First-principles data

pristine W(110), tetrakis(tert-butoxo)hafnium adsorbed on a full inhibitor layer of (dimethylamino)trimethylsilane (bound by SiMe3(NMe2) → SiC5H14N* + ½ H2; 2.0 per nm²), 10 Pa gas pressure, 1.48 nm² cell; transition-state theory on optB88-vdW//r2SCAN+rVV10 (remark: not checked against measurements; with estimated vibrations); log10 of the fractional coverage of physisorbed or chemisorbed intact molecules in equilibrium with the gas at 250 °C, not counting reactions -7.5
a-Al2O3 with an OH site density of 7.2 sites/nm², benzotriazole adsorbed, 10 Pa gas pressure, 1.11 nm² cell; transition-state theory on r2SCAN+rVV10 (remark: not checked against measurements; includes a surface proton's move; one patch of a glass that a learned potential made; the slab has a lower form); log10 of the fractional coverage of physisorbed or chemisorbed intact molecules in equilibrium with the gas at 250 °C, not counting reactions -0.4
amorphous TiO2 with 4.1 OH per nm², H2 adsorbed on a full inhibitor layer of butylphosphonic acid (bound by BuPO3H2 + OH* → PC4H10O3* + H2O; 3.4 per nm²), 1.46 nm² cell, gas at 10 Pa; transition-state theory on optB88-vdW//r2SCAN+rVV10 (remark: r2SCAN+rVV10 missed its lab check on layers' densities and losses; one patch of a glass that a learned potential made); log10 of the fractional coverage of physisorbed or chemisorbed intact molecules in equilibrium with the gas at 250 °C, not counting reactions -6.5
amorphous HfO2 with 6.7 OH per nm², SnCl4 adsorbed, 1.19 nm² cell, gas at 10 Pa; transition-state theory on ωB97M-V//r2SCAN+rVV10 (remark: not checked against measurements; one patch of a glass that a learned potential made); log10 of the fractional coverage of physisorbed or chemisorbed intact molecules in equilibrium with the gas at 250 °C, not counting reactions 0.0
pristine Mo(110), thiophene adsorbed, 10 Pa gas pressure, 1.12 nm² cell; transition-state theory on r2SCAN+rVV10; log10 of the fractional coverage of physisorbed or chemisorbed intact molecules in equilibrium with the gas at 250 °C, not counting reactions 0.0
amorphous SiO2 with 4.1 OH per nm², Mo(CO)6 adsorbed on a full inhibitor layer of bis(dimethylamino)dimethylsilane (bound by SiMe2(NMe2)2 + H* → SiC4H12N* + C2H7N; 2.1 per nm²), 1.45 nm² cell, gas at 10 Pa; transition-state theory on r2SCAN+rVV10 (remark: not checked against measurements; one patch of a glass that a learned potential made; the slab has a lower form; with estimated vibrations); log10 of the fractional coverage of physisorbed or chemisorbed intact molecules in equilibrium with the gas at 250 °C, not counting reactions -8.1
NH2/NH-terminated amorphous Si3N4 (4.3 NH2/nm², 4.3 NH/nm²), B2H6 adsorbed, 10 Pa gas pressure, 1.16 nm² cell; transition-state theory on HSE06-D3(BJ)//r2SCAN+rVV10 (remark: not checked against measurements; one patch of a glass that a learned potential made; the slab has a lower form); log10 of the fractional coverage of physisorbed or chemisorbed intact molecules in equilibrium with the gas at 250 °C, not counting reactions -6.8
pristine (100) surface of TiN, H2 adsorbed on a full inhibitor layer of ethanol (bound by EtOH → C2H5O* + ½ H2; 6.7 per nm²), 10 Pa gas pressure, 1.78 nm² cell; transition-state theory on optB88-vdW//r2SCAN+rVV10 (remark: r2SCAN+rVV10 missed its lab check on layers' densities and losses); log10 of the fractional coverage of physisorbed or chemisorbed intact molecules in equilibrium with the gas at 250 °C, not counting reactions -11.2
(2×2)-O/Ru(0001) with 1/4 ML of O at hcp sites, MoOCl4 adsorbed, 10 Pa gas pressure, 1.01 nm² cell; transition-state theory on rev-vdW-DF2//r2SCAN+rVV10 (remark: not checked against measurements); log10 of the fractional coverage of physisorbed or chemisorbed intact molecules in equilibrium with the gas at 250 °C, not counting reactions 0.0
hydroxylated m-ZrO2(-111) slab carrying 4.5 bridging OH per nm², H2O adsorbed on a full inhibitor layer of (dimethylamino)trimethylsilane (bound by SiMe3(NMe2) + H* → SiC3H9* + C2H7N; 3.0 per nm²), 10 Pa gas pressure, 1.33 nm² cell; transition-state theory on rev-vdW-DF2//r2SCAN+rVV10 (remark: r2SCAN+rVV10 missed its lab check on layers' densities and losses); log10 of the fractional coverage of physisorbed or chemisorbed intact molecules in equilibrium with the gas at 250 °C, not counting reactions -6.2